1. LiInS2 (space group Pna21), holes: HSE06+SOC highest power factor over relaxation time (with a coefficient of at least 100 microvolt per K, 300 K) 11 ×10¹⁰ W/(m K² s)
2. cubic antiperovskite Ca3PN, p-type carriers: HSE06+SOC highest power factor over relaxation time (300 K) 6.8 ×10¹⁰ W/(m K² s), highest power factor over relaxation time (600 K) 19 ×10¹⁰ W/(m K² s), highest power factor over relaxation time (900 K) 34 ×10¹⁰ W/(m K² s)
3. monoclinic SnPO3F (space group P21/c), electrons in the conduction band: HSE06+SOC highest power factor over relaxation time (300 K) 3.3 ×10¹⁰ W/(m K² s), highest power factor over relaxation time (600 K) 9.3 ×10¹⁰ W/(m K² s), highest power factor over relaxation time (900 K) 16 ×10¹⁰ W/(m K² s)
4. monoclinic Ba2SiS4 (space group P21/m), electrons in the conduction band: HSE06+SOC highest power factor over relaxation time (300 K) 8.2 ×10¹⁰ W/(m K² s), highest power factor over relaxation time (600 K) 22 ×10¹⁰ W/(m K² s), highest power factor over relaxation time (900 K) 35 ×10¹⁰ W/(m K² s)
5. tetragonal Cu2CaSi2 (space group I4/mmm), p-type carriers: r2SCAN+SOC (remark: The undoped crystal's own electrons and holes change the coefficient by 10 μV/K or more up to 10²¹ per cm³ at 300 K, up to 10²¹ at 600 K and up to 10²¹ at 900 K, and the second set's often at heavier doping and lower temperature too. Those values hang on the overlap, and on giving electrons and holes the same relaxation time. r2SCAN can close a real gap) highest power factor over relaxation time (300 K) 0.14 ×10¹⁰ W/(m K² s), highest power factor over relaxation time (600 K) 0.53 ×10¹⁰ W/(m K² s), highest power factor over relaxation time (900 K) 1.1 ×10¹⁰ W/(m K² s)
6. triclinic Zr3Lu4O12 (space group P1), p-type carriers: r2SCAN+SOC (remark: The holes are so heavy that they may hop rather than move in bands, which the calculation assumes) highest power factor over relaxation time (300 K) 5.4 ×10¹⁰ W/(m K² s), highest power factor over relaxation time (600 K) 5.7 ×10¹⁰ W/(m K² s), highest power factor over relaxation time (900 K) 5.8 ×10¹⁰ W/(m K² s)
7. BeGeN2 (space group Pna21), electrons: r2SCAN+SOC highest power factor over relaxation time (300 K) 2.4 ×10¹⁰ W/(m K² s), highest power factor over relaxation time (600 K) 6.6 ×10¹⁰ W/(m K² s), highest power factor over relaxation time (900 K) 13 ×10¹⁰ W/(m K² s)
8. TlSe-type In0.5Ga0.5Te, p-type carriers: HSE06+SOC highest power factor over relaxation time (300 K) 5.4 ×10¹⁰ W/(m K² s), highest power factor over relaxation time (600 K) 11 ×10¹⁰ W/(m K² s), highest power factor over relaxation time (900 K) 15 ×10¹⁰ W/(m K² s)